Ga:CdS in the wurtzite (P6₃mc) structure at [Ga] = 2.8×10²⁰ cm⁻³, i.e. 1.39% of the Cd sites, neutral dopants in a periodic supercell, lattice constants fixed at the undoped r2SCAN+rVV10 values, without SOC by TASK on r²SCAN geometries (remark: the same calculation in HSE06 missed its lab check) -> optical effective mass along c (undoped host with as many electrons in rigid bands) 0.306 m_e, optical effective mass perpendicular to c (undoped host with as many electrons in rigid bands) 0.346 m_e
γ-InSe (R3m) with P on 2% of the Se sites (3.4×10²⁰ cm⁻³), bulk layered crystal, periodic array of neutral dopants, site beside 3 In (in its layer's lower half, along z), at the undoped r2SCAN+rVV10 lattice, site symmetry 3m, no spin-orbit coupling by LAK on r²SCAN+rVV10 geometries (remark: the same calculation in HSE06 missed its lab check; another form is close in energy, and other methods may prefer it) -> optical effective mass along c (undoped host with as many holes in rigid bands) 0.219 m_e, optical effective mass perpendicular to c (undoped host with as many holes in rigid bands) 1.44 m_e
Si3Ge (P-4m2) with Ga on 0.521% of the Si sites (1.9×10²⁰ cm⁻³), ordered alloy, periodic array of neutral dopants, site beside 2 Si and 2 Ge, at the undoped r2SCAN lattice, site symmetry mm2, no spin-orbit coupling by r²SCAN (remark: the same calculation in HSE06 missed its lab check; another form is close in energy, and other methods may prefer it) -> optical effective mass along c (undoped host with as many holes in rigid bands) 0.312 m_e, optical effective mass perpendicular to c (undoped host with as many holes in rigid bands) 0.317 m_e
2H-MoS2:Ta (P63/mmc, [Ta] = 5.8×10²⁰ cm⁻³, 3.12% of Mo sites), layered bulk crystal, periodic neutral dopants, pristine r2SCAN+rVV10 cell, no SOC by LAK on r²SCAN+rVV10 geometries (remark: the same calculation in HSE06 missed its lab check) -> optical effective mass along c (undoped host with as many holes in rigid bands) 1.05 m_e, optical effective mass perpendicular to c (undoped host with as many holes in rigid bands) 0.759 m_e
rutile GeO2 (P42/mnm) with H at 1.04% of the O positions and a dopant density of 7.5 × 10²⁰ /cm³, neutral dopants in a periodic supercell, undoped r2SCAN lattice parameters, without SOC by r²SCAN (remark: the same calculation in HSE06 missed its lab check) -> optical effective mass along c (undoped host with as many electrons in rigid bands) 0.357 m_e, optical effective mass perpendicular to c (undoped host with as many electrons in rigid bands) 0.447 m_e
GaAlAs2:Mg (P-4m2, [Mg] = 6.8×10²⁰ cm⁻³, 6.25% of Ga sites), neutral dopants arranged periodically in an ordered alloy, fixed undoped r2SCAN cell, without spin-orbit interaction by TASK on r²SCAN geometries (remark: the same calculation in HSE06 missed its lab check) -> optical effective mass along c (undoped host with as many holes in rigid bands) 0.475 m_e, optical effective mass perpendicular to c (undoped host with as many holes in rigid bands) 0.480 m_e
γ-InSe (R3m) with 3.12 at.% of the In sublattice occupied by Cd (5.3×10^20 cm^-3), bulk layered, fixed cell of the undoped crystal (r2SCAN+rVV10), periodic neutral dopants, lower-half site (along z) with 3 Se and 1 In nearest neighbors, 3m site, SOC excluded by r²SCAN on r²SCAN+rVV10 geometries (remark: the same calculation in HSE06 missed its lab check; another form is close in energy, and other methods may prefer it) -> optical effective mass along c (undoped host with as many holes in rigid bands) 0.249 m_e, optical effective mass perpendicular to c (undoped host with as many holes in rigid bands) 1.37 m_e
2H-MoSe2:Cl (P63/mmc, [Cl] = 5.0×10²⁰ cm⁻³, 1.56% of Se sites), bulk layered, fixed cell of the undoped crystal (r2SCAN+rVV10), periodic neutral dopants, 3m site, SOC excluded by r²SCAN on r²SCAN+rVV10 geometries (remark: the same calculation in HSE06 missed its lab check; another form is close in energy, and other methods may prefer it) -> optical effective mass along c (undoped host with as many electrons in rigid bands) 0.609 m_e, optical effective mass perpendicular to c (undoped host with as many electrons in rigid bands) 0.703 m_e
2H-WS2 (space group P63/mmc) with V replacing 3.12% of the W atoms (5.7×10²⁰ cm⁻³), layered bulk crystal, periodic neutral dopants, pristine r2SCAN+rVV10 cell, no SOC by LAK on r²SCAN+rVV10 geometries (remark: the same calculation in HSE06 missed its lab check) -> optical effective mass along c (undoped host with as many holes in rigid bands) 0.882 m_e, optical effective mass perpendicular to c (undoped host with as many holes in rigid bands) 0.690 m_e
GaAlAs2:C (P-4m2, [C] = 6.8×10²⁰ cm⁻³, 3.12% of As sites), neutral dopants arranged periodically in an ordered alloy, fixed undoped r2SCAN cell, without spin-orbit interaction by TASK on r²SCAN geometries (remark: the same calculation in HSE06 missed its lab check) -> optical effective mass along c (undoped host with as many holes in rigid bands) 0.475 m_e, optical effective mass perpendicular to c (undoped host with as many holes in rigid bands) 0.480 m_e
2H-WSe2:Zr (P63/mmc, [Zr] = 6.7×10²⁰ cm⁻³, 4.17% of W sites), layered bulk crystal, periodic neutral dopants, pristine r2SCAN+rVV10 cell, no SOC by r²SCAN on r²SCAN+rVV10 geometries (remark: the same calculation in HSE06 missed its lab check) -> optical effective mass along c (undoped host with as many holes in rigid bands) 1.29 m_e, optical effective mass perpendicular to c (undoped host with as many holes in rigid bands) 0.747 m_e
ZnO:La (P6_3mc, N_La = 5.9×10²⁰ cm⁻³, substitutional on 1.39% of the Zn sublattice), neutral dopants in a periodic supercell, undoped r2SCAN lattice parameters, without SOC by LAK on r²SCAN geometries (remark: the same calculation in HSE06 missed its lab check) -> optical effective mass along c (undoped host with as many electrons in rigid bands) 0.389 m_e, optical effective mass perpendicular to c (undoped host with as many electrons in rigid bands) 0.403 m_e
Sn-doped InN (P63mc, 6.25% of In sites substituted, 2.0×10²¹ cm⁻³), neutral dopants in a periodic supercell, undoped r2SCAN lattice parameters, without SOC by r²SCAN (remark: the same calculation in HSE06 missed its lab check) -> optical effective mass along c (undoped host with as many electrons in rigid bands) 0.549 m_e, optical effective mass perpendicular to c (undoped host with as many electrons in rigid bands) 0.590 m_e